r2SCAN+rVV10 shifted to the HSE06 gap run on CsPmTiSe4 (P21/m) (remark: 4f levels left out) finished: calculated absorption onset energy minus bandgap = 0.13 eV, direct absorption edge (α = 10 μm⁻¹) = 2.89 eV, 589 nm absorption coefficient due to k-conserving transitions = 0.00 per μm, theoretical maximum power conversion efficiency of a 0.5 μm thick solar cell from direct absorption = 9.4 %
r2SCAN+rVV10 shifted to the HSE06 gap run on CdFrNaS2 (I-4m2, No. 119) finished: calculated absorption onset energy minus bandgap = 0.11 eV, direct absorption edge (α = 10 μm⁻¹) = 3.75 eV, 589 nm absorption coefficient due to k-conserving transitions = 0.00 per μm, theoretical maximum power conversion efficiency of a 0.5 μm thick solar cell from direct absorption = 9.3 %
r2SCAN shifted to the HSE06 gap run on TlOF (Pnma) finished: calculated absorption onset energy minus bandgap = 0.51 eV, direct absorption edge (α = 10 μm⁻¹) = 3.16 eV, 589 nm absorption coefficient due to k-conserving transitions = 0.026 per μm, theoretical maximum power conversion efficiency of a 0.5 μm thick solar cell from direct absorption = 14.0 %
r2SCAN shifted to the HSE06 gap run on KNa3Pa2S6 (C2/m) finished: calculated absorption onset energy minus bandgap = 0.08 eV, direct absorption edge (α = 10 μm⁻¹) = 4.63 eV, 589 nm absorption coefficient due to k-conserving transitions = 0.65 per μm, theoretical maximum power conversion efficiency of a 0.5 μm thick solar cell from direct absorption = 17.6 %